First-principles data

When Lu4Zr3O12 [P1, no. 1] (at 300 K) is calculated with r²SCAN, the lattice thermal conductivity κ_L of an individual 100 nm crystallite along the a axis is 2.2 W/mK, the κ_L along b in a single 100 nm grain is 2.1 W/mK and the single-grain lattice thermal conductivity κ_l (c axis, 100 nm grain) is 2.0 W/mK.
When PtGe2 [Pnnm] is calculated with PBEsol+SOC, the a-axis resistivity at 300 K is 30 μΩ·cm, the ρ_b(300 K) is 20 μΩ·cm and the ρ_c(300 K) is 42 μΩ·cm. Measurements on it find a resistivity of 28.2 μΩ cm.
When SrLaFeSnO6 [Pc, no. 7] (at 300 K) is calculated with r2SCAN+U, the lattice thermal conductivity κ_L of an individual 100 nm crystallite along the a axis is 2.7 W/mK, the κ_L along b in a single 100 nm grain is 2.6 W/mK and the single-grain lattice thermal conductivity κ_l (c axis, 100 nm grain) is 2.8 W/mK.
When CdAlIO6 [P-31c] (at 600 K) is calculated with r²SCAN, the a-axis lattice thermal conductivity is 4.8 W/mK, the lattice thermal conductivity along [010] is 4.8 W/mK and the lattice thermal conductivity along [001] is 2.6 W/mK.